Computed values

- bare monoclinic ZrO2(001), ordered monolayer of the amine C4H11N (R-NH2 → RNH2*, R = butyl), 3.73 molecules per nm², 1 per cell: rev-vdW-DF2 (remark: this kind of calculation missed its lab check) SAM thickness (uncoated surface's top atom to molecules' top atom, H atoms excluded) 3.9 angstrom
- HfF4(100) with an extra HfF4 formula unit, reaction HfI2* + 2 F* → HfF2I2(g) at the added Hf atom (originally bonded to 6 F), 1.52 nm² surface cell: ωB97M-V//r2SCAN+rVV10 (remark: not checked against measurements) energy cost of releasing the etch product from the surface into the gas phase 2.06 eV